{"compound": "low-density a-InGaZnO4 (ρ = 4.75 g/cm³)", "system": "O atom (bonded to 1 In, 1 Ga and 2 Zn; 3.32 Å from the defect) at an O vacancy (charge +2; the missing O was bonded to 2 In and 1 Zn; nearest metals In at 2.2 Å, Zn at 2.3 Å, In at 2.4 Å, Ga at 3.2 Å and In at 3.5 Å)", "method": "HSE06 on r²SCAN geometries", "remark": "such values missed their lab check; a learned potential made the glass; includes a lasting rearrangement of the glass", "¹⁷O NMR quadrupolar coupling parameter C_Q [MHz]": 3.38}